compound & space group & case & functional & remark & result & expt. \\
\hline
Y$_2$(CN$_2$)$_3$ & #12 & - & DFT (r2SCAN) & - & computed band gap 3.98 eV & - \\
PtSi$_{15}$O$_{32}$ & #12 & - & DFT (PBEsol) & - & bulk modulus 290 GPa & - \\
CsTbTeCl$_2$ & #62 & - & HSEsol & - & formation energy -2.11 eV per atom & - \\
Rh-Pd-Be compound Rh$_2$Pd$_2$Be$_3$ & #107 & - & DFT-LDA & - & density 9.71 g/cm³; states at Fermi level 0.43 per eV per atom & - \\
ZnFe$_2$(AsO$_3$)$_2$(OH)$_2$ & #12 & element: O & r2SCAN+U & - & energy of a vacancy of O in a face 2.05 eV & - \\
indium silicide InSi$_{23}$ & #223 & (110) facet & DFT (r2SCAN) & - & surface energy 1.15 J/m² & - \\
(001)-oriented Sr$_2$Ca$_3$LaCu$_2$Zn$_4$Si$_6$ surface & #12 & - & DFT (r2SCAN) & - & work function 2.19 eV & - \\
Be$_3$B$_2$O$_3$N$_2$ & #160 & - & HISS & - & computed band gap by HISS 7.73 eV; computed excess of the least direct gap over the band gap by HISS 1.56 eV & - \\
hafnium tungsten selenide Hf$_9$W$_4$Se & #194 & - & DFT (r2SCAN) & - & density 14.13 g/cm³; energy above competing phases 6 meV/atom; cohesive energy 6.81 eV/atom; states at Fermi level 0.73 per eV per atom & - \\
BaZn$_2$(AsO$_4$)$_2$ & #15 & - & DFT (r2SCAN) & - & formation energy -1.87 eV per atom & - \\
BiSbTeS$_2$ & #62 & - & hybrid DFT (HSE06) & - & computed band gap 1.39 eV & - \\
ScCo2 & P63/mmc & - & DFT (r2SCAN) & - & density 6.55 g/cm³; energy above competing phases -45 meV/atom; cohesive energy 4.76 eV/atom; states at Fermi level 0.83 per eV per atom & - \\
InSiO2(AsO4) & C2 & neutral O vacancy & hybrid DFT (HSE06) & - & change of the net moment by a vacancy 0.00 μB & - \\
LiGaS2 & Pna21 & - & DFT (r2SCAN) & - & computed band gap 3.66 eV & band gap 4.15 eV \\
CsAgPaAsSe$_2$ & #63 & - & DFT (r2SCAN) & - & density 6.43 g/cm³; cohesive energy 4.14 eV/atom & - \\
magnesium gold tin oxide MgAu$_2$SnO$_4$ & #58 & - & hybrid DFT (HSE06) & - & volume 13.4 Å³ per atom & - \\
Zn2As2O7 & Fdd2 & - & DFT (r2SCAN) & - & shear modulus 40 GPa; Young's modulus 106 GPa & - \\
LiNbO3-type LiUO$_3$ & - & - & DFT (r2SCAN) & - & formation energy -3.19 eV per atom & formation enthalpy -1522.3 kJ/mol, or -3.1555 eV/atom (298.15 K, solution calorimetry) \\
titanium niobium carbide Ti$_2$NbC$_2$ & #15 & - & DFT (r2SCAN) & - & volume 12.5 Å³ per atom & - \\
AgAsO3 & Pnn2 & - & hybrid DFT (HSE06) & - & computed least direct gap 1.44 eV & - \\
Yb-Mn-Co-Ni compound Yb$_3$MnCo$_4$Ni & #74 & - & DFT (r2SCAN) & - & density 10.39 g/cm³; energy above competing phases 47 meV/atom; cohesive energy 3.74 eV/atom; states at Fermi level 1.30 per eV per atom & - \\
magnesium indium chloride Mg$_3$In$_2$Cl$_8$ & #186 & - & r2SCAN+rVV10 & - & shear modulus 9 GPa; Young's modulus 22 GPa & - \\
barium thorium sulfide BaThS$_3$ & #62 & - & DFT (r2SCAN) & - & bulk modulus 67 GPa & - \\
(110)-oriented CuBS$_2$ surface & #122 & - & DFT (r2SCAN) & on (110), next to B and S & barrier to splitting gaseous H2 in r2SCAN 1.2 eV; transition-state energy for splitting H2 in r2SCAN 1.20 eV; energy of H2's fragments side by side in r2SCAN -0.20 eV & - \\